Calculated properties

Hf0.5Zr0.5O2:Y (Pca2₁, 6.25% cation-site substitution, 1.56% of O sites vacant for charge balance) ((111) film at +3% biaxial strain, one quasi-random Hf15Zr15Y2O63 cell, uniform polarization reversal through the tetragonal structure) was studied in DFT-LDA (remark: the same calculation in r2SCAN+rVV10 missed its lab check; the tetragonal structure is distorted; real films switch at far lower fields), where its intrinsic coercive field from max. dE/dP along the path, forward switching equals 15.5 MV/cm and its ideal coercive field from the steepest point of the switching energy profile, backward equals 7.9 MV/cm.